Simulation summary

HSE predicts that lead replacing cerium in ceria (cerium(IV) oxide) (Fm-3m) (with the pure elements as reservoirs) (remark: not converged with the cell's size; a hybrid suits this metal reservoir poorly; not checked against measurements) has an E$_f$(q = +4, E$_F$ = E$_{VBM}$) of 5.96 eV.